Relaxed structures from a DFT study of AuSn (P63/mmc); NiAs-type structure, in shear on (10-10) along [-12-10]

They can include metastable forms, forms that only their symmetry keeps from distorting, and reference structures, such as a clean host or a free molecule. Many lattices were held, and may come from another functional.

The crystal (AuSn), relaxed in r2SCAN with its shear strain held at 1.4% and its other strains free:
{"group": "P2_1/m", "cell": {"a": 4.331, "b": 5.607, "c": 4.358, "beta": 119.4}, "sites": [["Au", "2a", 0, 0, 0], ["Sn", "2e", 0.3333, 0.75, 0.6634]]}

The crystal (AuSn), relaxed in r2SCAN with its shear strain held at 3.5% and its other strains free:
{"group": "P2_1/m", "cell": {"a": 4.289, "b": 5.608, "c": 4.363, "beta": 118.54}, "sites": [["Au", "2a", 0, 0, 0], ["Sn", "2e", 0.3328, 0.75, 0.658]]}

The crystal (AuSn), relaxed in r2SCAN with its shear strain held at 7% and its other strains free:
{"group": "P2_1/m", "cell": {"a": 4.216, "b": 5.607, "c": 4.381, "beta": 117.19}, "sites": [["Au", "2a", 0, 0, 0], ["Sn", "2e", 0.3306, 0.75, 0.6482]]}

The crystal (AuSn), relaxed in r2SCAN with its shear strain held at 10.5% and its other strains free:
{"group": "P2_1/m", "cell": {"a": 4.157, "b": 5.605, "c": 4.376, "beta": 115.53}, "sites": [["Au", "2a", 0, 0, 0], ["Sn", "2e", 0.3327, 0.75, 0.6408]]}

The crystal (AuSn), relaxed in r2SCAN with its shear strain held at 14% and its other strains free:
{"group": "P2_1/m", "cell": {"a": 4.105, "b": 5.601, "c": 4.371, "beta": 113.81}, "sites": [["Au", "2a", 0, 0, 0], ["Sn", "2e", 0.3358, 0.75, 0.6341]]}

The crystal (AuSn), relaxed in r2SCAN with its shear strain held at 17.5% and its other strains free:
{"group": "P2_1/m", "cell": {"a": 4.053, "b": 5.595, "c": 4.373, "beta": 112.12}, "sites": [["Au", "2a", 0, 0, 0], ["Sn", "2e", 0.3382, 0.75, 0.6274]]}

The crystal (AuSn), relaxed in r2SCAN with its shear strain held at 21% and its other strains free:
{"group": "P2_1/m", "cell": {"a": 4.007, "b": 5.59, "c": 4.373, "beta": 110.36}, "sites": [["Au", "2a", 0, 0, 0], ["Sn", "2e", 0.3404, 0.75, 0.6206]]}

The crystal (AuSn), relaxed in r2SCAN with its shear strain held at 24.5% and its other strains free:
{"group": "P2_1/m", "cell": {"a": 3.955, "b": 5.59, "c": 4.383, "beta": 108.68}, "sites": [["Au", "2a", 0, 0, 0], ["Sn", "2e", 0.3398, 0.75, 0.6123]]}

The crystal (AuSn), relaxed in r2SCAN with its shear strain held at 28% and its other strains free:
{"group": "P2_1/m", "cell": {"a": 3.903, "b": 5.594, "c": 4.394, "beta": 106.99}, "sites": [["Au", "2a", 0, 0, 0], ["Sn", "2e", 0.3392, 0.75, 0.6042]]}

The crystal (AuSn), relaxed in r2SCAN with its shear strain held at 35% and its other strains free:
{"group": "P2_1/m", "cell": {"a": 3.924, "b": 5.536, "c": 4.353, "beta": 102.6}, "sites": [["Au", "2a", 0, 0, 0], ["Sn", "2e", 0.349, 0.75, 0.5905]]}

The crystal (AuSn), relaxed in r2SCAN with its shear strain held at 33.25% and its other strains free:
{"group": "P2_1/m", "cell": {"a": 3.891, "b": 5.564, "c": 4.378, "beta": 103.89}, "sites": [["Au", "2a", 0, 0, 0], ["Sn", "2e", 0.344, 0.75, 0.5934]]}

The crystal (AuSn), relaxed in r2SCAN with its shear strain held at 31.5% and its other strains free:
{"group": "P2_1/m", "cell": {"a": 3.88, "b": 5.584, "c": 4.39, "beta": 105.03}, "sites": [["Au", "2a", 0, 0, 0], ["Sn", "2e", 0.341, 0.75, 0.5966]]}

The crystal (AuSn), relaxed in PBEsol with its shear strain held at 1.4% and its other strains free:
{"group": "P2_1/m", "cell": {"a": 4.306, "b": 5.552, "c": 4.334, "beta": 119.41}, "sites": [["Au", "2a", 0, 0, 0], ["Sn", "2e", 0.3332, 0.75, 0.6634]]}

The crystal (AuSn), relaxed in PBEsol with its shear strain held at 3.5% and its other strains free:
{"group": "P2_1/m", "cell": {"a": 4.264, "b": 5.553, "c": 4.338, "beta": 118.55}, "sites": [["Au", "2a", 0, 0, 0], ["Sn", "2e", 0.3327, 0.75, 0.6579]]}

The crystal (AuSn), relaxed in PBEsol with its shear strain held at 7% and its other strains free:
{"group": "P2_1/m", "cell": {"a": 4.189, "b": 5.554, "c": 4.358, "beta": 117.23}, "sites": [["Au", "2a", 0, 0, 0], ["Sn", "2e", 0.3303, 0.75, 0.648]]}

The crystal (AuSn), relaxed in PBEsol with its shear strain held at 10.5% and its other strains free:
{"group": "P2_1/m", "cell": {"a": 4.126, "b": 5.553, "c": 4.358, "beta": 115.63}, "sites": [["Au", "2a", 0, 0, 0], ["Sn", "2e", 0.3315, 0.75, 0.6403]]}

The crystal (AuSn), relaxed in PBEsol with its shear strain held at 14% and its other strains free:
{"group": "P2_1/m", "cell": {"a": 4.065, "b": 5.553, "c": 4.36, "beta": 114.02}, "sites": [["Au", "2a", 0, 0, 0], ["Sn", "2e", 0.3332, 0.75, 0.6329]]}

The crystal (AuSn), relaxed in PBEsol with its shear strain held at 17.5% and its other strains free:
{"group": "P2_1/m", "cell": {"a": 4.002, "b": 5.555, "c": 4.368, "beta": 112.44}, "sites": [["Au", "2a", 0, 0, 0], ["Sn", "2e", 0.3341, 0.75, 0.6255]]}

The crystal (AuSn), relaxed in PBEsol with its shear strain held at 21% and its other strains free:
{"group": "P2_1/m", "cell": {"a": 3.941, "b": 5.56, "c": 4.377, "beta": 110.82}, "sites": [["Au", "2a", 0, 0, 0], ["Sn", "2e", 0.335, 0.75, 0.6181]]}

The crystal (AuSn), relaxed in PBEsol with its shear strain held at 24.5% and its other strains free:
{"group": "P2_1/m", "cell": {"a": 3.875, "b": 5.572, "c": 4.387, "beta": 109.2}, "sites": [["Au", "2a", 0, 0, 0], ["Sn", "2e", 0.3346, 0.75, 0.6097]]}

The crystal (AuSn), relaxed in PBEsol with its shear strain held at 28% and its other strains free:
{"group": "P2_1/m", "cell": {"a": 3.811, "b": 5.584, "c": 4.398, "beta": 107.54}, "sites": [["Au", "2a", 0, 0, 0], ["Sn", "2e", 0.3344, 0.75, 0.6016]]}

The crystal (AuSn), relaxed in PBEsol with its shear strain held at 26.25% and its other strains free:
{"group": "P2_1/m", "cell": {"a": 3.841, "b": 5.58, "c": 4.394, "beta": 108.39}, "sites": [["Au", "2a", 0, 0, 0], ["Sn", "2e", 0.3343, 0.75, 0.6055]]}

The crystal (AuSn), relaxed in PBEsol with its shear strain held at 31.5% and its other strains free:
{"group": "P2_1/m", "cell": {"a": 3.765, "b": 5.588, "c": 4.399, "beta": 105.68}, "sites": [["Au", "2a", 0, 0, 0], ["Sn", "2e", 0.3356, 0.75, 0.5937]]}

The crystal (AuSn), relaxed in PBEsol with its shear strain held at 38.5% and its other strains free:
{"group": "P2_1/m", "cell": {"a": 3.7, "b": 5.598, "c": 4.381, "beta": 101.63}, "sites": [["Au", "2a", 0, 0, 0], ["Sn", "2e", 0.3394, 0.75, 0.5752]]}

The crystal (AuSn), relaxed in PBEsol with its shear strain held at 36.75% and its other strains free:
{"group": "P2_1/m", "cell": {"a": 3.712, "b": 5.598, "c": 4.384, "beta": 102.66}, "sites": [["Au", "2a", 0, 0, 0], ["Sn", "2e", 0.3388, 0.75, 0.5806]]}

The crystal (AuSn), relaxed in PBEsol with its shear strain held at 35% and its other strains free:
{"group": "P2_1/m", "cell": {"a": 3.728, "b": 5.594, "c": 4.39, "beta": 103.68}, "sites": [["Au", "2a", 0, 0, 0], ["Sn", "2e", 0.3381, 0.75, 0.5854]]}

The crystal (AuSn), relaxed in RPBE with its shear strain held at 1.4% and its other strains free:
{"group": "P2_1/m", "cell": {"a": 4.434, "b": 5.725, "c": 4.463, "beta": 119.41}, "sites": [["Au", "2a", 0, 0, 0], ["Sn", "2e", 0.3332, 0.75, 0.6636]]}

The crystal (AuSn), relaxed in RPBE with its shear strain held at 3.5% and its other strains free:
{"group": "P2_1/m", "cell": {"a": 4.389, "b": 5.727, "c": 4.468, "beta": 118.57}, "sites": [["Au", "2a", 0, 0, 0], ["Sn", "2e", 0.3326, 0.75, 0.6582]]}

The crystal (AuSn), relaxed in RPBE with its shear strain held at 7% and its other strains free:
{"group": "P2_1/m", "cell": {"a": 4.314, "b": 5.729, "c": 4.483, "beta": 117.19}, "sites": [["Au", "2a", 0, 0, 0], ["Sn", "2e", 0.3309, 0.75, 0.6488]]}

The crystal (AuSn), relaxed in RPBE with its shear strain held at 10.5% and its other strains free:
{"group": "P2_1/m", "cell": {"a": 4.252, "b": 5.729, "c": 4.482, "beta": 115.58}, "sites": [["Au", "2a", 0, 0, 0], ["Sn", "2e", 0.332, 0.75, 0.6413]]}

The crystal (AuSn), relaxed in RPBE with its shear strain held at 14% and its other strains free:
{"group": "P2_1/m", "cell": {"a": 4.194, "b": 5.729, "c": 4.478, "beta": 113.88}, "sites": [["Au", "2a", 0, 0, 0], ["Sn", "2e", 0.3347, 0.75, 0.6345]]}

The crystal (AuSn), relaxed in RPBE with its shear strain held at 17.5% and its other strains free:
{"group": "P2_1/m", "cell": {"a": 4.132, "b": 5.729, "c": 4.487, "beta": 112.29}, "sites": [["Au", "2a", 0, 0, 0], ["Sn", "2e", 0.3357, 0.75, 0.627]]}

The crystal (AuSn), relaxed in RPBE with its shear strain held at 21% and its other strains free:
{"group": "P2_1/m", "cell": {"a": 4.061, "b": 5.738, "c": 4.503, "beta": 110.77}, "sites": [["Au", "2a", 0, 0, 0], ["Sn", "2e", 0.335, 0.75, 0.6186]]}

The crystal (AuSn), relaxed in RPBE with its shear strain held at 24.5% and its other strains free:
{"group": "P2_1/m", "cell": {"a": 3.992, "b": 5.756, "c": 4.514, "beta": 109.16}, "sites": [["Au", "2a", 0, 0, 0], ["Sn", "2e", 0.3338, 0.75, 0.61]]}

The crystal (AuSn), relaxed in RPBE with its shear strain held at 28% and its other strains free:
{"group": "P2_1/m", "cell": {"a": 3.944, "b": 5.756, "c": 4.514, "beta": 107.34}, "sites": [["Au", "2a", 0, 0, 0], ["Sn", "2e", 0.3336, 0.75, 0.6017]]}

The crystal (AuSn), relaxed in RPBE with its shear strain held at 22.75% and its other strains free:
{"group": "P2_1/m", "cell": {"a": 4.025, "b": 5.748, "c": 4.509, "beta": 109.98}, "sites": [["Au", "2a", 0, 0, 0], ["Sn", "2e", 0.3342, 0.75, 0.6141]]}

The crystal (AuSn), relaxed in RPBE with its shear strain held at 31.5% and its other strains free:
{"group": "P2_1/m", "cell": {"a": 3.912, "b": 5.754, "c": 4.51, "beta": 105.39}, "sites": [["Au", "2a", 0, 0, 0], ["Sn", "2e", 0.3332, 0.75, 0.5929]]}

The crystal (AuSn), relaxed in RPBE with its shear strain held at 35% and its other strains free:
{"group": "P2_1/m", "cell": {"a": 3.898, "b": 5.74, "c": 4.502, "beta": 103.33}, "sites": [["Au", "2a", 0, 0, 0], ["Sn", "2e", 0.3345, 0.75, 0.5842]]}

The crystal (AuSn), relaxed in RPBE with its shear strain held at 38.5% and its other strains free:
{"group": "P2_1/m", "cell": {"a": 3.932, "b": 5.709, "c": 4.475, "beta": 101.0}, "sites": [["Au", "2a", 0, 0, 0], ["Sn", "2e", 0.3353, 0.75, 0.5732]]}

The crystal (AuSn), relaxed in RPBE with its shear strain held at 32.55% and its other strains free:
{"group": "P2_1/m", "cell": {"a": 3.908, "b": 5.749, "c": 4.507, "beta": 104.76}, "sites": [["Au", "2a", 0, 0, 0], ["Sn", "2e", 0.3338, 0.75, 0.5907]]}
